DFT results

r2SCAN+SOC run on Zr7C3N4 (space group C2/m), neutral Zr vacancy (site 1 of 4), 42-atom cell, from the pure elements finished: energy of formation = 5.91 eV
r²SCAN run on cubic Al8Ni7Rh (space group Fd-3m, cubic), far configuration finished: density of electronic states g(E) within roughly 0.4 eV on either side of the Fermi level = 0.432 states/eV per atom, pair interaction energy E_int (negative values indicate attraction) = 0.037 eV
r2SCAN+SOC run on HfZrTi2As2 (space group I4mm), (100) surface, 3.7 Å film (remark: doubtful: it includes the strain energy of another functional's geometry) finished: surface energy per unit area = 2.00 J/m2
GGA-PBEsol run on NbRu2Al (space group Fm-3m), Pd substituting for Al, 1 in 8 finished: density of electronic states g(E) within roughly 0.4 eV on either side of the Fermi level = 0.417 states/eV per atom
DFT-LDA run on Sc2RuNi (space group P4/mmm), Cu substituting for Ni, 1 in 8 finished: density of electronic states g(E) within roughly 0.4 eV on either side of the Fermi level = 0.480 states/eV per atom
r²SCAN run on Sr2GdO4 (space group Pbam), (100) surface, 6.1 Å film finished: electron affinity (EA) = 4.77 eV
HSE run on trigonal FMnSe (space group P3m1, trigonal) (remark: doubtful: it includes the strain energy of another functional's geometry) finished: ΔH_f = -1.49 eV/atom
r2SCAN+D4 run on rhombohedral AuIN2Sr4 (space group R-3m, rhombohedral) finished: computed widest band gap in the vicinity of the Fermi level = 0.933 eV, computed electronic gap between occupied and empty levels = 0.933 eV
BLYP run on Ge9Si5 (space group Imm2), P substituting for Ge (site 1 of 9), 1 in 18 (remark: doubtful: it includes the strain energy of another functional's geometry) finished: substitutional energy = 0.55 eV
r2SCAN+rVV10 run on 1T-SiTe2, Ni_Si, on 1 of 9 sublattice sites finished: a-axis lattice constant = 3.762 angstrom, average distance from the dopant site to its 6 nearest neighbors = 2.605 angstrom, volume change per atom = -1.599 %
OFR2 run on Heusler AlCo2Ti (space group Fm-3m, cubic), Y_Ti, on 1 of 8 sublattice sites (remark: doubtful: it includes the strain energy of another functional's geometry) finished: substitutional energy = 1.94 eV
r²SCAN run on tetragonal Al4Ni3Ru (space group P4/mmm, tetragonal) finished: ΔH_f = -0.70 eV/atom
HSE run on cubic Ga2Mg6N (space group Fm-3m, cubic), (111) facet, 14.9-Å-thick slab finished: WF = 3.91 eV
r2SCAN+rVV10 run on Zr3CoSi2 (space group Pnma), (100) surface, 10.5 Å film finished: computed bandgap energy = 0.00 eV
r2SCAN+D3(BJ) run on rhombohedral Cd4SSe4Zn (space group R3m, rhombohedral) finished: directionally averaged hole effective mass (harmonic mean) = 0.292 m_e
MACE-MPA-0 (machine-learned potential) run on hexagonal AsC2SnZr4 (space group P-6m2, hexagonal), P_As, on 1 of 4 sublattice sites finished: substitutional energy = -0.29 eV
r²SCAN run on SnCSi6 (space group I212121) finished: ΔH_f = 0.21 eV/atom
r²SCAN run on TaVGe (space group P-62m) finished: a-axis lattice constant = 6.790 angstrom, lattice parameter c = 3.462 angstrom
PET-OMat-S (machine-learned potential) run on In8Al4P6Sb5As (space group Cm) finished: V/N = 28.5 Å3/atom
r2SCAN+D3(BJ) run on trigonal HfS2Se2Zr (space group P3m1, trigonal) finished: computed widest band gap in the vicinity of the Fermi level = 0.908 eV, computed electronic gap between occupied and empty levels = 0.908 eV
r²SCAN run on cubic Ba2H6Os (space group Fm-3m, cubic), (111) facet, 13.8-Å-thick slab finished: surface energy per unit area = 0.44 J/m2
LDA+U run on perovskite CrInO3, (001) facet, 5.2-Å-thick slab (remark: not the ground state) finished: ionization potential = 5.62 eV
HSE run on tetragonal In2ZnZr3 (space group P4/mmm, tetragonal), (110) facet, 4.4-Å-thick slab (remark: doubtful: it includes the strain energy of another functional's geometry) finished: surface energy per unit area = 1.49 J/m2
HSE run on NaCaIrH6 (space group F-43m), neutral H vacancy, 72-atom cell, from the pure elements (remark: doubtful: it includes the strain energy of another functional's geometry) finished: energy of formation = 1.70 eV
HSE run on Mo2N3 (space group Cm), (010) surface, 4.3 Å film finished: ionization potential = 3.88 eV
DFT-LDA run on monoclinic Al8W3 (space group C2/m, monoclinic) finished: density of electronic states g(E) within roughly 0.4 eV on either side of the Fermi level = 0.202 states/eV per atom
SevenNet-0 (machine-learned potential) run on trigonal CuF6LiNa (space group P312, trigonal), (11-20) facet, 5.0-Å-thick slab finished: surface energy per unit area = 0.39 J/m2
r²SCAN run on tetragonal Ba5Bi2O2 (space group P4/mmm, tetragonal), v_Ba^× (14-fold site), 36-atom host supercell finished: average outward displacement of the defect's nearest neighbors = 0.218 angstrom, displacement d_max of the most displaced host atom = 0.218 angstrom
MACE-MPA-0 (machine-learned potential) run on tetragonal CoNi2Pd2 (space group I4/mmm, tetragonal), H_i^×, 25 atoms per supercell, pure elements as reference finished: energy of formation = -0.15 eV
GGA-PBEsol run on hexagonal Co6Ge6Ta (space group P6/mmm, hexagonal), (10-11) facet, 3.7-Å-thick slab finished: density of electronic states g(E) within roughly 0.2 eV on either side of the Fermi level = 0.932 states/eV per atom
DFT-LDA run on trigonal In6SSe5 (space group P3m1, trigonal), Cl_S, on 1 of 4 sublattice sites (remark: doubtful) finished: net magnetic moment of the simulation cell (spin only) = 0.433 μ_B, largest atomic spin magnetic moment = 0.038 μ_B
r²SCAN run on Ca3In4Ge2 (space group P31m), neutral In vacancy (9-fold site), 27-atom cell finished: density of electronic states g(E) within roughly 0.4 eV on either side of the Fermi level = 0.321 states/eV per atom